DFT results

According to PBEsol on rescaled r2SCAN geometries, the complex of an interstitial C atom and a substitutional F_Cu defect in Cu (Fm-3m) (supercell, N_sites = 108) (remark: not checked against measurements) has a binding energy Eb in the most energetically favorable arrangement identified (positive values indicate attraction) of 0.209 eV.